trigonal ordered In0.375Ga0.125Al0.5P [P3m1], silicon at the gallium position (Si_Ga), 1 out of 4 by r2SCAN meta-GGA => substitution energy 1.53 eV